Calculated properties

Q: What does harmonic transition-state theory on rev-vdW-DF2 give for scission of surface-bound Ru(CO)$_2$ into surface-bound Ru(CO) and CO on Ru(0001) (remark: this method missed its lab check on barriers; a ligand is bound by another atom than usual)?
A: The log₁₀ of the forward rate constant k$_f$ (s⁻¹) at 200 °C is 9.1, the log₁₀ of the forward rate constant k$_f$ (s⁻¹) at 300 °C is 9.9 and the log₁₀ of the forward rate constant k$_f$ (s⁻¹) at 400 °C is 10.5.

Q: What does transition-state theory on CCSD(T)//PBE0-D3(BJ) give for the gas-phase reaction FeCp2 + NH3 → FeCp(NH2) + CpH (remark: not checked against measurements; a large T1 diagnostic; the products need a change of spin; the barrier from the reactants' complex may be much higher)?
A: The lg(k′/s⁻¹) at 200 °C and 100 Pa coreactant partial pressure, pseudo-first-order is -27.2.

Q: What does ωB97M-V//ωB97X-D3(BJ) give for the gas-phase reaction Hf(CH3O)(MeCp)2(CH3) + SiH3OSiOSiH3 → Hf(Si(CH3)(OSiH3)2)(CH3O)(MeCp)2 (second reactant: a molecular model of a twofold Si, which is a silylene; surface modeled: silica) (remark: not checked against measurements)?
A: The activation enthalpy at 298 K relative to the separated reactants on the singlet surface is -10.0 kJ/mol.

Q: What does r2SCAN give for antipolar orthorhombic ZrO$_2$ (Pbca) with 3.12% N substitution on the anion sublattice and 1.56% compensating vacancies on the O sublattice (epitaxially constrained to the polar phase's +2% biaxially strained (111) plane, in its own most stable orientation, Zr$_{32}$O$_{61}$N$_2$ cell) (remark: not checked against measurements)?
A: The smallest pseudocubic lattice constant is 5.100 Å, the middle pseudocubic lattice parameter is 5.162 Å and the long-axis lattice parameter of the pseudocubic cell is 5.309 Å.

Q: What does HISS + one-dimensional multiphonon theory with HSE06 coupling give for Sb on Ga's site in zinc-blende GaP (F-43m) (net spin 0 μB at charge 0 and 1 μB at charge -1) (remark: such values missed their lab check badly, and real capture can be far faster)?
A: The direct multiphonon electron capture cross-section at 300 K, charge state 0 is 2.1e-15 cm².

Task: estimate the r2SCAN ΔSCF on r2SCAN+rVV10 geometries result for a surface O atom (bonded to 2 Hf, and to Si of the adsorbate; 1.3 Å below the adsorbate-free surface's top heavy atom) beside reacted SiH2 (turned into H3OSi (with OH from the slab, on O)) on amorphous HfO2 with 6.7 OH per nm² (coverage 0.84 per nm²) (remark: its lab check passed, but had no case like this; one small patch, and a learned potential made the glass; other products may be lower).
Answer: O 1s core ionization energy (relative to the vacuum level of the surface with no adsorbate, calibrated using one experimental peak) 535.79 eV, O 1s core-level shift with respect to the substrate line 1.45 eV, initial-state term of ΔE$_B$(O 1s) relative to the substrate line 0.95 eV and core-hole screening contribution to the O 1s BE shift relative to the substrate signal 0.50 eV

Task: estimate the HSE06-D3(BJ)//r2SCAN+rVV10 with a CCSD(T) cluster correction result for the etch step (*Si)Si(OH)3 + H(g) → *Si• + SiH(OH)3(g) (H• breaking the last Si-Si back bond) on Si(111) surface with each topmost Si atom bonded to one H atom (1.15 nm² surface cell) (remark: not checked against measurements).
Answer: energy change on adsorption of the intact reactant (negative if bound) -0.01 eV, net energy change from isolated reactants to isolated products -0.95 eV, energy of the adsorbed products relative to the separated reactants -1.30 eV and desorption energy of the gas-phase product 0.35 eV

Q: What does rev-vdW-DF2 give for the band of the rock of CH3 bonded to Si (mixed with the antisymmetric Si-C stretch of CH3 bonded to Si; the 3rd highest in wavenumber of 3 such; 2 modes per cell) at the reacting site before the step O-SiMe3* + AlMe3 → O-AlMe2* + SiMe4 (earlier: SiMe3(NMe2) binds at O-H and loses NMe2 as HNMe2) on hydroxylated alpha-Al$_2$O$_3$ (0001) carrying 15.3 × 10¹⁴ bridging OH/cm² (cell area 1.4 nm²) (remark: not checked against measurements)?
A: The I$_{IR}$ per cell (E ⊥ surface) is 20 km/mol.